bromine atom replacing sulfur in a free-standing 2H-WS<sub>2</sub> monolayer
functional: r²SCAN+rVV10
remark: a further charge may be stable
most stable charge state for E<sub>F</sub> at midgap: 1 e

an adatom of Cr on free-standing monolayer 2H-MoS2
functional: dielectric-dependent range-separated hybrid r²SCAN
most stable charge state for E<sub>F</sub> at midgap: 1 e
highest accessible stable charge state q: 1 e
lowest accessible stable charge state q: 0.00 e

substitutional Cd on the B site (Cd_B) in freestanding monolayer h-BN
functional: hybrid DFT (HSE06)
most stable charge state for E<sub>F</sub> at midgap: -1 e
highest accessible stable charge state q: 1 e
lowest accessible stable charge state q: -1 e